Calculated properties

r2SCAN meta-GGA gives an O atom (bonded to 2 Ga and 1 Zn at 1.81 to 2.05 Å) in InGaZnO4 (amorphous, low density, 5.24 g/cm³) (undefected host, quenched structure no. 3) (remark: such values missed their lab check; a learned potential made the glass) a NQCC C_Q for ¹⁷O of 5.48 MHz and a quadrupolar asymmetry of 0.46.
transition-state theory on r²SCAN+rVV10 predicts that one triplet O2 molecule in fluorosilicate glass (SiOF) with 7% F (modelled as Si36F8O68) (at one cell's bottleneck, in a ring of 11 Si and 11 O atoms, centred 2.22 Å from the nearest atom of the undisturbed glass, closest contact O to O 2.60 Å) (remark: not checked against measurements; the glass is a bond-switching model; the search can miss sites where the gas takes an electron or reacts; uncertain by an order of magnitude or more; a real film may be far more permeable) has a cell-specific log10 permeability (mol/(m s Pa), dilute gas, T = 25 °C) of -20.6, a cell-specific log10 permeability (mol/(m s Pa), dilute gas, T = 200 °C) of -18.5, a cell-specific log10 permeability (mol/(m s Pa), dilute gas, T = 400 °C) of -17.4 and a cell-specific log10 permeability (mol/(m s Pa), dilute gas, T = 900 °C) of -16.1.
r²SCAN+rVV10 gives the reaction CF3COOH → C2HO2F3(CH3)* (in which the surface's Si-C bond parts, with what it took from the surface in brackets) on methylated amorphous SiO2 (a model of SiOCH), with 2.8 Si-CH3 and 1.4 OH per nm² (1.45 nm² cell) (remark: not checked against measurements; one patch of a glass that a learned potential made; the slab may have a lower form) a ΔE, separated reactants → adsorbed products of -1.72 eV.
r2SCAN meta-GGA gives a freestanding (111) thin film (t = 2.28 nm) of molybdenum (Mo) in #229 (thickness of 25 atomic planes) an electronic density of states at the Fermi energy, N(E_F) of 0.660 states/(eV atom).
RPBE//rev-vdW-DF2 gives the reaction TiCpCl3* → TiCpCl2* + Cl* on Si-terminated C49-TiSi2(021) (axes a < c < b) (remark: this method puts whole depositions too far uphill; the surface itself rearranges) a ΔE_rxn (species adsorbed separately) of -1.34 eV.
transition-state theory on r²SCAN+rVV10 (no better than guessing on published processes) gives the initial uptake of bis(tert-butylimido)bis(dimethylamido)molybdenum after the inhibitor acetylacetone (enol) (100 Pa; a full layer wherever it stays) on bare Mo(110) versus amorphous Si3N4 with 4.3 NH2 and 4.3 NH per nm² (10 Pa precursor partial pressure) (remark: this method missed its lab check on sticking probabilities; first steps on ideal surfaces, not a film's selectivity; one patch of a glass that a learned potential made; the slab has a lower form; this approach missed its lab check on selectivity; uptake on Mo(110) may be too low) a log10 of the uptake selectivity for Mo(110) over Si3N4 (ratio of rates) at 150 °C of -48.7, a log10 of the uptake selectivity for Mo(110) over Si3N4 (ratio of rates) at 250 °C of -39.6 and a log10 of the uptake selectivity for Mo(110) over Si3N4 (ratio of rates) at 350 °C of -33.4.
harmonic transition-state theory on rev-vdW-DF2 predicts that the reaction CHCCHCHCCH* → CHCCHCHCC* + H* on Ru(10-11) (remark: this method missed its lab check on barriers) has a lg(k_fwd/s⁻¹) at 200 °C of 7.8, a lg(k_fwd/s⁻¹) at 300 °C of 8.7, a lg(k_fwd/s⁻¹) at 400 °C of 9.3, a log10 of the reverse rate constant in s⁻¹ at 300 °C, per site at unit coverages of 5.5 and a log10 of the reactive sticking probability at 300 °C of 0.0.
PBE0-D3(BJ)/SMD//B3LYP-D4 with 12 explicit outer waters gives the ionization equilibrium [Ga(C2H6O7P2)(H2O)4]⁺ ⇌ H⁺ + [Ga(C2H6O7P2)(OH)(H2O)3] in aqueous media (ligand, in any protonation state: 1-hydroxyethane-1,1-diphosphonate) (remark: the same calculation in ωB97M-V/SMD missed its lab check; the method's mean absolute error on like measurements is 2.2 log units) a pK_a at 25 °C of 4.2.
CCSD(T)//ωB97X-D3(BJ) gives the gas-phase dissociative electron attachment e⁻ + MnOBr2 → MnBr2⁻ + O (remark: not checked against measurements; some of this molecule's thresholds have a large triples correction; spin-contaminated) a thermochemical onset at 0 K of 0.96 eV.
transition-state theory on r²SCAN+rVV10 predicts that one adsorbed Cu atom at a B-type step (triangular microfacet) of Cu(111) with an alternating Cu–In step edge (remark: this method missed its lab check on barriers; the adatom is metastable, as it's lower once it enters or rearranges the surface; the added element's arrangement is assumed; the prefactor is assumed, and may be tenfold off; only a scale, as the barrier is under 3 kT) has a k_ex,down per path (T = 25 °C) of 1.6e+11 s⁻¹, a k_ex,down per path (T = 100 °C) of 2.7e+11 s⁻¹, a k_ex,down per path (T = 250 °C) of 4.7e+11 s⁻¹ and a k_ex,down per path (T = 400 °C) of 6.5e+11 s⁻¹.
B2GP-PLYP-D3(BJ)//ωB97X-D3(BJ) predicts that the gas-phase dissociative electron attachment e⁻ + W(CO)(N2) → W(N2)⁻ + CO (remark: not checked against measurements; a ground state's spin is unsure) has a thermochemical onset at 0 K of 0.57 eV.
DFT (PBEsol) predicts that diffusion of the interstitial N along the Σ3 (111)[1-10] symmetric tilt grain boundary in CsCl-type RuAl (remark: not checked against measurements) has a segregation energy referenced to the identical defect in bulk RuAl (negative values favor segregation) of 0.20 eV.